HSE12s gives the V$_{Ti}^{0}$ defect (8-fold site) in Ti$_3$MnRh$_2$ (space group No. 123) (24-atom cell) a DOS near E$_F$ (about ±0.4 eV) of 0.295 states/eV per atom. PBEsol predicts that the Ta$_{Mg}$ defect in AlB2-type magnesium diboride (space group No. 191) (1 in 18) has a DOS near E$_F$ (about ±0.4 eV) of 0.216 states/eV per atom. r²SCAN predicts that Mo substituting for Fe in CaFe6Ge6 (space group P6/mmm) (1 in 18) (remark: doubtful: the run may have ended in a false, metastable or unconverged electronic or spin state) has a DOS near E$_F$ (about ±0.4 eV) of 0.587 states/eV per atom, a spin polarisation in the vicinity of the Fermi level of 3.31 %, a total spin magnetic moment of the cell of 2.135 μ_B and a maximum spin magnetic moment on a single atom of 2.488 μ_B. r²SCAN predicts that the Ag$_{Pd}$ defect (site 3 of 3) in Pd$_5$Zn$_6$ (space group No. 12) (1 in 15) has a DOS near E$_F$ (about ±0.4 eV) of 0.300 states/eV per atom. PBEsol gives the Li$_{Mg}$ defect (next to 2 Ca and 10 Mg) in CaMg$_{14}$Hf (space group No. 187) (1 in 28) a DOS near E$_F$ (about ±0.4 eV) of 0.560 states/eV per atom. PBEsol predicts that the Sr$_{La}$ defect in La$_6$NbO$_{12}$ (space group No. 148) (1 in 12) (remark: doubtful: the average over energy may be far from the value at the Fermi level itself, and can even change the other way) has a DOS near E$_F$ (about ±0.4 eV) of 0.879 states/eV per atom. PBEsol gives Mg$_3$LaRh$_8$ (space group No. 8) a DOS near E$_F$ (about ±0.4 eV) of 0.938 states/eV per atom. SG4 predicts that Ta$_7$Nb$_7$V$_7$C$_{12}$P$_2$ (space group No. 1) (middle pair) has a DOS near E$_F$ (about ±0.4 eV) of 0.536 states/eV per atom. r²SCAN gives the Pt$_{Au}$ defect in Sc$_4$AuCu$_2$Ga (space group No. 166) (1 in 4) a DOS near E$_F$ (about ±0.4 eV) of 0.648 states/eV per atom. optB88-vdW gives Rh$_4$Co (space group No. 12) a DOS near E$_F$ (about ±0.4 eV) of 1.364 states/eV per atom, a spin polarisation in the vicinity of the Fermi level of -6.26 % and a maximum spin magnetic moment on a single atom of 1.588 μ_B. r²SCAN gives the Ba$_{Sr}$ defect in SrIrZn$_2$ (space group No. 160) (1 in 8) (remark: doubtful) a DOS near E$_F$ (about ±0.4 eV) of 0.432 states/eV per atom. r²SCAN predicts that the Pd$_{Rh}$ defect in NbRh$_3$ (space group No. 221) (16.7% Pd) has a DOS near E$_F$ (about ±0.4 eV) of 0.613 states/eV per atom.